r2SCAN+rVV10 predicts that Mn7V8LiK16H48 (P-3m1, #164) has a maximum on-site magnetic moment of 3.79 μ_B, a Js of 0.16 T and a magnitude of the spin polarization at the Fermi level of 100 %. r2SCAN predicts that sodium molybdenum selenide (Na4MoSe5) (P-1, #2) (remark: the magnetic order is undecided) has a maximum on-site magnetic moment of 0.18 μ_B, a Js of 0.00 T and a magnitude of the spin polarization at the Fermi level of 78 %. r2SCAN gives Co2Ni (Cmcm) a maximum on-site magnetic moment of 1.97 μ_B, a Js of 1.59 T, a magnitude of the spin polarization at the Fermi level of 47 % and a min(E_non-FM) − EFM of 114 meV per magnetic atom. r2SCAN gives TiTaMn6 intermetallic (Fm-3m, #225) a maximum on-site magnetic moment of 3.24 μ_B, a Js of 1.68 T and a magnitude of the spin polarization at the Fermi level of 92 %. r2SCAN predicts that LiCa6Ni5N6 (Pmmm) has a maximum on-site magnetic moment of 0.68 μ_B, a Js of 0.00 T, a magnitude of the spin polarization at the Fermi level of 0.00 % and a min(E_non-FM) − EFM of -19 meV per magnetic atom. PBEsol predicts that ruthenium niobium oxide (RuNbO4) (I41md, #109) (remark: the magnetic order is undecided) has a maximum on-site magnetic moment of 0.34 μ_B, a Js of 0.12 T, a magnitude of the spin polarization at the Fermi level of 34 % and a min(E_non-FM) − EFM of 2 meV per magnetic atom. r2SCAN+U+rVV10 predicts that yttrium cobalt titanium iodide (YCoTiI7) (P-3, #147) (remark: the magnetic order is undecided) has a maximum on-site magnetic moment of 2.65 μ_B, a Js of 0.00 T and a min(E_non-FM) − EFM of -6 meV per magnetic atom. r2SCAN predicts that scandium boride (Sc3B) (Pmmm, #47) (remark: the magnetic order is undecided) has a maximum on-site magnetic moment of 0.67 μ_B, a Js of 0.06 T, a magnitude of the spin polarization at the Fermi level of 19 % and a min(E_non-FM) − EFM of -3 meV per magnetic atom. r2SCAN gives yttrium iridium oxide (Y2IrO5) (P212121, #19) a maximum on-site magnetic moment of 0.46 μ_B, a Js of 0.12 T and a min(E_non-FM) − EFM of 3 meV per magnetic atom. r2SCAN+rVV10 predicts that Cu2TiO3(SeO3) (P-1) (remark: the magnetic order is undecided) has a maximum on-site magnetic moment of 0.67 μ_B, a Js of 0.19 T and a min(E_non-FM) − EFM of 0.0 meV per magnetic atom. r2SCAN+U predicts that lanthanum manganese aluminum oxide (LaMnAlO4) (P21/c, #14) has a maximum on-site magnetic moment of 4.06 μ_B, a Js of 0.00 T and a min(E_non-FM) − EFM of -12 meV per magnetic atom. r2SCAN predicts that barium indium ruthenium oxide (BaIn2RuO6) (R3, #146) (remark: the magnetic order is undecided) has a maximum on-site magnetic moment of 1.20 μ_B, a Js of 0.04 T, a magnitude of the spin polarization at the Fermi level of 26 % and a min(E_non-FM) − EFM of -15 meV per magnetic atom.